Calculated properties

Sr3Y3MgTe8 (R-3m, rhombohedral) | r2SCAN+rVV10 | states at Fermi level with spin-orbit coupling: 0.24 per eV per atom
TaPt6Sn (P4/mmm, tetragonal) | DFT-r2SCAN | states at Fermi level with spin-orbit coupling: 0.52 per eV per atom
La4BiSbTe2 (P2/m, monoclinic) | r2SCAN+rVV10 | states at Fermi level with spin-orbit coupling: 0.46 per eV per atom
Sc6IrZn3 (P21/m, monoclinic) | DFT-r2SCAN | states at Fermi level with spin-orbit coupling: 0.60 per eV per atom | cohesive energy with spin-orbit coupling: 3.95 eV/atom
Pt6SnSb (P4/mmm, tetragonal) | DFT-r2SCAN | states at Fermi level with spin-orbit coupling: 0.39 per eV per atom
Sn3S4 (R-3m, rhombohedral) | r2SCAN+rVV10 | states at Fermi level with spin-orbit coupling: 0.28 per eV per atom
MnCu6Au12 (R-3, rhombohedral) | DFT-r2SCAN | states at Fermi level with spin-orbit coupling: 0.27 per eV per atom
Sr4CdTl3 (I4/mmm, tetragonal) | DFT-r2SCAN | states at Fermi level with spin-orbit coupling: 0.66 per eV per atom
Ba4Rh2AuZn (P-6m2, hexagonal) | r2SCAN+rVV10 | states at Fermi level with spin-orbit coupling: 0.81 per eV per atom
CaPdSn6 (Amm2, orthorhombic) | DFT-r2SCAN | states at Fermi level with spin-orbit coupling: 0.42 per eV per atom
Nb5B2Sb (I4/mcm) | DFT-r2SCAN | states at Fermi level with spin-orbit coupling: 0.28 per eV per atom
Fe2RhPd2Pt (Pmc21, orthorhombic) | DFT-r2SCAN | states at Fermi level with spin-orbit coupling: 0.49 per eV per atom
Au2InGeTe4 (I-4, tetragonal) | r2SCAN+rVV10 | states at Fermi level with spin-orbit coupling: 0.46 per eV per atom
TiNbAuZn (Pmmm, orthorhombic) | DFT-r2SCAN | states at Fermi level with spin-orbit coupling: 0.69 per eV per atom
AgAu5Zn2 (Pbam) | DFT-r2SCAN | states at Fermi level with spin-orbit coupling: 0.29 per eV per atom
Pt2HfGa (P63/mmc) | DFT-r2SCAN | states at Fermi level with spin-orbit coupling: 0.39 per eV per atom